With r2SCAN meta-GGA, we obtain for oxygen interstitial near the heterointerface of an amorphous ZrO2 film on amorphous Al2O3 (interface 2, depth 2.6 Å into a-Al2O3, CN(Al) = 2 and CN(O) = 1 for charge +2, CN(Al) = 3 for charge -2) (remark: one site in one model; the defect moves or rebonds away from this site; its depth differs with its charge; the same calculation in HSE06 missed its lab check) an effective correlation energy U for defect charge q = 0 of 0.99 eV.
With LC-ωPBE-D3(BJ)/SMD//B3LYP-D4, we obtain for aqueous Cd-S scission with H3PO4 as the etching species (Cd(OH)(H2O)2-SH cluster for CdS) (with 3 more explicit water molecules and 1 mol dm⁻³ etchant, entering group attaches to the metal first, not the most favourable route found) (remark: this method missed its lab check; the metal has fewer neighbors than in many solids, so may react far more easily than its film; the metal may hold too few waters; ωB97M-V's barriers on metals are below measured ones) an overall free-energy barrier ΔG‡ (25 °C, largest climb from the reactants or any earlier minimum) of 49.7 kJ/mol.
Calculations on Si migration by the vacancy mechanism in Ag (Fm-3m) (on Ag's site, paired with a vacancy of Ag) with PBEsol on r²SCAN geometries (remark: the same calculation in r2SCAN missed its lab check on differences between solutes) yield an activation energy of diffusion with equilibrium vacancies of 1.46 eV and a diffusion activation energy at constant vacancy concentration of 0.47 eV.
With HSE06 hybrid DFT, we obtain for a Si vacancy with added 4 H near the interface of pseudomorphic Si0.75Ge0.25 on Si(001) (d_int = 3.4 Å (in Si, from interface #1)) (remark: one site in one model; a nearby site is lower; a lower state of another sort isn't counted; not checked against measurements) a binding energy of 4 H relative to free atoms (positive = bound), in charge state 0 before and after of 12.19 eV, a binding energy of 4 H atoms with respect to free atoms, positive for bound, Fermi level at the Si0.75Ge0.25 valence-band edge of 12.19 eV and an energy gained on binding 4 isolated hydrogen atoms, Fermi level at mid-gap of Si0.75Ge0.25 of 12.19 eV.
With r²SCAN+rVV10, we obtain for a surface O atom (bonded to W of the adsorbate; accepting an H bond from O; 0.7 Å above the adsorbate-free surface's top heavy atom) beside the adsorbed product of the step O-H* + WCl5 → O-WCl4* + HCl on surface-hydroxylated m-HfO2(-111) (2.3 OH_t and 2.3 OH_br per nm²) (at a coverage of 0.76/nm²) (remark: the product may have lower forms) an O–W(ads) bond length of 1.70 Å and an acceptor···H separation in the H bond accepted from O–H of 1.69 Å.
Calculations on the gas-phase dissociation MoCl4(OMe) → MoCl3(OMe) + Cl with CCSD(T)//ωB97X-D3(BJ) (remark: not checked against measurements; some of this molecule's thresholds have a large triples correction) yield a bond strength (BDE, 0 K) of 2.40 eV.
Calculations on N on O's site next to Si on Zn's site in wurtzite ZnO (P63mc) (charge +1, Cs symmetry, local vibrational mode: the 3rd highest of 10, mainly a stretch of O-Si) with HSE06 at r²SCAN's lattice (remark: its lab check passed, but had no case like this) yield a harmonic frequency ω of 777 cm^-1.
With r²SCAN with a full core hole, we obtain for an O atom (neighbours Zn at 2.05 Å (which has 4 O), Zn at 2.06 Å (4 O), In at 2.14 Å (6 O), In at 2.16 Å (6 O)) in a-InGaZnO (In:Ga:Zn = 2:1:3) (quenched, defect-free, sample ID 4, 1 eV broadening applied, energy calibrant: measured ZnO peak) (remark: such values missed their lab check; a learned potential made the glass) an O K-edge onset energy (σ = 0.25 Mb) of 531.90 eV, an O K-edge XAS centroid (528–548 eV) of 538.29 eV, an oxygen K-edge absorption peak energy (1st of 3 peaks) of 533.8 eV, an O K-edge XAS peak position (peak 2 of 3) of 537.8 eV and a photon energy at the 3rd of 3 O K-edge absorption maxima of 541.3 eV.
With rev-vdW-DF2, we obtain for an ordered monolayer of the aminosilane C16H34F3NSi (O-H* + R-SiMe2(NMe2) → O-SiMe2R* + HNMe2, R = 12,12,12-trifluorododecyl) on 4H-SiC(0001), with one OH on each top Si atom (2.04 molecules per nm², 1 per cell) (remark: this kind of calculation missed its lab check; on the hexagonally stacked one of this polytype's two terraces; such tilts were far too large; the reference surface relaxed to a lower form) a cant angle of the chains from the surface normal of 66 deg.
Calculations on Nb substituting for Al in amorphous Al2O3 sandwiched between Ru(0001) electrodes (N = 10.5×10¹³ cm⁻², 2.1 Å from the electrode's outermost plane at interface 1, site with 3 O and 2 Ru bonds) with LAK (remark: one site in one model; not checked against measurements) yield a formation energy at the electrode's Fermi level (against bcc Nb and fcc Al) of 1.40 eV.
Calculations on the ligand transfer F* + In(CH3)3 → CH3* + InF(CH3)2, which hands CH3 to a top Zr atom (originally bonded to 5 F and 3 O) on m-ZrO2(-111) fluorinated to 18.0 F per nm² (1.33 nm² slab cell) with HSE06-D3(BJ)//r²SCAN+rVV10 (remark: r2SCAN+rVV10 missed its lab check on barriers; a lower path may exist; the starting site has a lower form; the surface is metastable, as it has a lower form) yield an activation energy from the adsorbed state of 0.47 eV, a transition state energy with respect to the separated reactants of -0.22 eV and a transition-state energy relative to the adsorbed products of 0.18 eV.
Calculations on the Al(CH3)3* + CuCl* → Al(CH3)3Cl* + Cu* step on the (001) facet of the η2 phase of CuAl with Al/Cu termination, Miller indices referred to axes b < c < a with rev-vdW-DF2 (remark: this method puts whole depositions too far uphill) yield a ΔE_r (each adsorbed species calculated separately) of 0.47 eV.
Calculations on an O atom (bonded to 4 Zn; 2.72 Å from the defect) at interstitial H (charge -1; as H on metal; nearest metals Zn at 1.7 Å, Zn at 1.7 Å, Zn at 2.6 Å, Zn at 2.7 Å and Zn at 2.9 Å) in amorphous In-Zn oxide (In:Zn = 1:2) with LAK on r²SCAN geometries (remark: such values missed their lab check; a learned potential made the glass; usually not the lowest form at this charge; includes a lasting rearrangement of the glass) yield a ¹⁷O quadrupole coupling constant (C_Q) of 2.53 MHz.
With PBEsol on HSE06 geometries, we obtain for a Mo substitutional in cubic diamond (carbon) (0 charge state, spin-1, nearly tetrahedral (T_d)) a spin population summed over all C atoms of 0.63 electrons and a spin population summed over all Mo atoms of 1.37 electrons.
Calculations on NH3-assisted hydrolysis of the In–O bond in the In2O3 cluster model In(OH)2(H2O)-OIn(OH)2(H2O) in aqueous solution (microsolvated by 3 additional H2O, c(etchant) = 1 mol/L, bond hydrolysis) with ωB97M-V/C-PCM//B3LYP-D4 (remark: this method missed its lab check; the change with temperature is unreliable; rough, as its top isn't a saddle; the metal has fewer neighbors than in many solids, so may react far more easily than its film; the metal may hold too few waters; ωB97M-V's barriers on metals are below measured ones; forms with a further bridge, which can be much lower, were left out) yield a log10(k_Eyring/s⁻¹) per bond at 80 °C with 1 mol/L etchant of 6.1.
With optB88-vdW//rev-vdW-DF2, we obtain for the reaction MoH2(EtCp)2* → MoH2(cyclo[C(CH2CH2)CHCHCHCH])(EtCp)* + H* on Mo(110) precovered with 9.1 H per nm² (slab cell with a surface area of 1.75 nm²) (remark: the same calculation in rev-vdW-DF2 missed its lab check on clean surfaces' barriers; an adsorbate's ring lies on the surface, and has nearly left its metal) a forward activation barrier from the adsorbed reactant of 1.03 eV.
Calculations on a Pbcn GeO2 (100) slab model (α-PbO2 prototype, 6 cation layers, no substrate) (indexed with a = 4.3 Å, b = 5.3 Å, c = 4.8 Å, coverage of 3 H2O per 25 Å² on each surface) with one-shot HSE06 on r²SCAN+rVV10 orbitals and geometries (remark: the same calculation in r2SCAN+rVV10 missed its lab check) yield a surface energy (mean of both faces, relative to the crystal and free H2O at 0 K) of -0.49 J/m2 and a mean H2O uptake energy per molecule, relative to the adsorbate-free film (negative if downhill) of -1.128 eV.
With optB86b-vdW, we obtain for WSSe (S-W-Se upward) atop WSSe (Se-W-S upward), AbA AbA stacked (ε_xx = ε_yy = -4%, atomic planes listed from the bottom, A/B/C for anions and a/b/c for cations) (remark: not checked against measurements; sensitive to the choice of valence shells) a total energy referenced to the AbA BcB-stacked structure of 62.08 meV per unit cell and a d_int (distance between the layers' facing atomic planes) of 3.639 Å.
With HSE06 on r²SCAN geometries, we obtain for an O atom (bonded to 1 Ga and 2 Zn; 1.65 Å from the defect) at interstitial H (charge +1; as a hydroxyl; nearest metals Zn at 2.6 Å, In at 2.6 Å, Ga at 2.6 Å, In at 2.7 Å and Zn at 2.8 Å) in InGaZnO4 in the amorphous phase (remark: such values missed their lab check; a learned potential made the glass; includes a lasting rearrangement of the glass) a ¹⁷O quadrupole coupling constant (C_Q) of -3.52 MHz.
Calculations on a freestanding (101)-oriented tetragonal HfO2 (P42/nmc) thin film with a thickness of 6 cation layers (indexed on a 3.6 × 3.6 × 5.2 Å cell, with 2 H2O taken up on each face, doped with 2 Y for Hf and 1 O vacancy per 45 Å² cell, dopants in the outermost cation layer at the face with the lower vacuum level before doping) with r²SCAN on r²SCAN+rVV10 geometries (remark: the same calculation in r2SCAN+rVV10 missed its lab check; includes the doped film's leaving its phase; the doped film is only metastable with the dopants in the middle) yield an Y segregation energy relative to the slab centre (negative if favourable) of -0.424 eV per Y.
Calculations on gaseous BMe2(acac) (name: (acetylacetonato)dimethylborane) with binary-encounter-Bethe (BEB) theory on G0W0 levels//ωB97X-D3(BJ) (remark: this method missed its lab check) yield a peak value of the total electron ionisation cross-section Q_ion of 24.0 Å².
With harmonic transition-state theory on optB88-vdW//rev-vdW-DF2, we obtain for the reaction CH3CH(CH2)NCHCH* → CH3CH(CH)NCHCH* + H* on Ni/Si-terminated NiSi(010) (axes b < a < c) (remark: the same calculation in rev-vdW-DF2 missed its lab check on barriers) a log₁₀ of the forward rate constant k_f (s⁻¹) at 200 °C of 0.4, a log₁₀ of the forward rate constant k_f (s⁻¹) at 300 °C of 2.6, a log₁₀ of the forward rate constant k_f (s⁻¹) at 400 °C of 4.2 and a log10 of the reverse reaction rate per site in s⁻¹ at unit coverages and 300 °C of 6.3.
With r²SCAN on HSE06 geometries, we obtain for a Ta interstitial defect in zinc blende gallium arsenide (F-43m) (charge +2, spin 3/2, about Td symmetry, nucleus: Ga with 4 As at 2.44 to 2.48 Å, 4.72 Å from the atom with the most spin, mean of 12 alike) (remark: the isotropic part lacks core polarization; in a test radical the isotropic part was over 25% off the all-electron value) a Fermi contact term for ⁶⁹Ga of 9.42 MHz and a b(⁶⁹Ga) (axial hf term, A∥ = a + 2b) of 0.56 MHz.
With r²SCAN with half a core hole, we obtain for an O atom (neighbours Ga at 1.81 Å (which has 4 O), Ga at 1.86 Å (4 O), Zn at 1.91 Å (4 O)) in amorphous Ga-Zn oxide (Ga:Zn = 2:1) (defect-free, quenched sample 7, 1 eV broadening, energy scale calibrated to ZnO's measured peak) (remark: such values missed their lab check; a learned potential made the glass) an O K-edge onset energy (σ = 0.25 Mb) of 533.43 eV, an O K-edge XAS centroid (528–548 eV) of 539.16 eV, an oxygen K-edge absorption peak energy (1st of 2 peaks) of 537.4 eV and an O K-edge XAS peak position (peak 2 of 2) of 546.6 eV.
With RPBE on r²SCAN+rVV10 geometries, we obtain for the short-circuited MoSi2/o-HfO2/MoSi2 heterostructure (polar Pca2_1 phase, Si-terminated electrodes, all layers (001)-oriented) (8 cation planes thick, tetragonal MoSi2 strained to fit the film, abrupt single-domain model, polarization counted from cubic fluorite) (remark: not checked against measurements) an E_⊥ in the film (normal to the film plane, negative if opposing P) of 5.3 MV/cm.
Calculations on a Zn atom (neighbours O at 1.97, 2.01, 2.02 and 2.02 Å; nearest metal Zn at 2.93 Å; 2.94 Å from the defect) at interstitial H (charge +1; as a hydroxyl; nearest metals Zn at 2.3 Å, Zn at 2.4 Å, Zn at 2.5 Å, Zn at 2.5 Å and Zn at 2.8 Å) in amorphous indium zinc oxide with an atomic In:Zn ratio of 1:5 with LAK ΔSCF on r²SCAN geometries (remark: not checked against measurements; a learned potential made the glass; without the cell's charged background, about 0.2 eV higher per unit of positive charge) yield a Zn 2p core-level binding energy shift relative to the Zn average in the defect-free film of 0.15 eV.
Calculations on a complex of Al replacing Si and Zr replacing Si in α-quartz silica (P3221) (lowest-energy configuration for each charge state) with DD-r²SCAN (remark: the supercell may bias an open shell's anisotropy; not checked against measurements) yield a lowest eigenvalue of the elastic dipole tensor in charge state 0 (positive for lattice expansion) of 0.7 eV, a second-largest principal component of the elastic dipole tensor for charge state 0 (positive if the defect expands the lattice) of 4.5 eV and a maximum eigenvalue of the elastic dipole tensor P_ij for q = 0 (positive = expansive) of 12.1 eV.
With r2SCAN meta-GGA, we obtain for an ordered alloy with Al substituting for 1 of 16 W atoms in W (tungsten) (Im-3m) (uncharged W15Al ordered cell, symmetry Pm-3m) (remark: good to about 1 Å³) a volume difference from the pure host crystal per aluminum atom of -1.8 Å³.
With TASK on r²SCAN+rVV10 geometries, we obtain for the short-circuited Hf/wz-Al0.75Y0.25N/Hf heterostructure with all layers (0001)-oriented (8-cation-layer film, minority cations ordered in zigzag chains, hcp-Hf electrodes strained to the film lattice, monodomain) (remark: the same calculation in r2SCAN+rVV10 missed its lab check; the electrode is strained by up to 5.0%; an interface reacted; includes any change in the interface's bonding) an electron barrier with polarization pointing away from the electrode minus that with it pointing toward the electrode of -0.53 eV.
Calculations on the reaction SiN(CH3)2* → N(CH3)2* + Si* on Ru/Si-terminated CsCl-type RuSi(110) precovered with 14.4 Si per nm² (slab cell with a surface area of 0.97 nm²) with r²SCAN+rVV10//rev-vdW-DF2 (remark: the same calculation in rev-vdW-DF2 missed its lab check on clean surfaces' barriers; the surface itself rearranges) yield a forward activation barrier from the adsorbed reactant of 0.97 eV and a transition-state energy relative to that on the clean surface, both referenced to the gas phase of 0.32 eV.
With r2SCAN meta-GGA, we obtain for an O atom (neighbours Ga at 1.82 Å (which has 4 O), Ga at 1.84 Å (4 O), Zn at 1.96 Å (3 O); 2.49 Å from the defect) at an O vacancy with one H 2.9 Å away (charge 0; as H on metal; the missing O was bonded to 1 Ga and 3 Zn; the metals nearest to the vacant site are Zn at 1.7 Å, Zn at 1.9 Å, Ga at 3.4 Å, Zn at 3.4 Å and Ga at 3.6 Å) in amorphous gallium zinc oxide with an atomic Ga:Zn ratio of 1:2 (remark: a learned potential made the glass; this form is never the stable one in HSE06) a N_s↑ − N_s↓ in the atom's PAW sphere of 0.005 electrons and a n_p↑ − n_p↓ within the atomic PAW sphere of 0.025 electrons.
With CCSD(T)//ωB97X-D3(BJ), we obtain for the gas-phase protolysis TiHCpCl2 + H2 → TiH2CpCl + HCl (remark: the same calculation in ωB97M-V missed its lab check on activation energies; the saddle lies below the separated products; its basis overbinds saddles with such heavy atoms, so the barrier is probably too low) a H(TS) − H(separated reactants) at 298 K on the singlet (S = 0) surface of 171.4 kJ/mol.